DFT results

Crystal	Case	Theory	Remark	Result
oxygen-vacancy–nitrogen complex near the interface of SiO<sub>2</sub>-capped polar Al<sub>0.25</sub>Ga<sub>0.75</sub>N	1.0 Å into the amorphous SiO2 from interface 1, the metal face, (0001), of Al0.25Ga0.75N against SiO2	HISS	one site in one model; the same calculation in HSE06 missed its lab check	defect transition level (+3/+2) above E<sub>V</sub> of Al<sub>0.25</sub>Ga<sub>0.75</sub>N 0.05 eV; defect transition level (+2/+1) above E<sub>V</sub> of Al<sub>0.25</sub>Ga<sub>0.75</sub>N 1.07 eV; defect transition level (+1/0) above E<sub>V</sub> of Al<sub>0.25</sub>Ga<sub>0.75</sub>N 1.92 eV; defect transition level (0/-1) above E<sub>V</sub> of Al<sub>0.25</sub>Ga<sub>0.75</sub>N 3.20 eV
nitrogen vacancy with an added hydrogen atom near the interface of Al<sub>2</sub>O<sub>3</sub> deposited on Al<sub>0.25</sub>Ga<sub>0.75</sub>N(0001)	1.5 Å into the Al0.25Ga0.75N from interface 1, the Ga face, (0001), of Al0.25Ga0.75N against Al2O3	HSE06	one site in one model; one charge is only metastable; includes a wider rearrangement of the stack; its depth differs with its charge; this method missed its lab check	defect transition level (0/-1) above E<sub>V</sub> of Al<sub>0.25</sub>Ga<sub>0.75</sub>N 3.83 eV; defect transition level (0/-2) above E<sub>V</sub> of Al<sub>0.25</sub>Ga<sub>0.75</sub>N 3.74 eV
Si atom on the Ga site of a Ga dangling bond backed by three N, near the interface of Si<sub>3</sub>N<sub>4</sub> on the polar faces of Al<sub>0.25</sub>Ga<sub>0.75</sub>N	0.6 Å into the Al0.25Ga0.75N from interface 1, the metal face, (0001), of Al0.25Ga0.75N against Si3N4	HISS	one site in one model; the same calculation in HSE06 missed its lab check	defect transition level (+1/0) above E<sub>V</sub> of Al<sub>0.25</sub>Ga<sub>0.75</sub>N 3.18 eV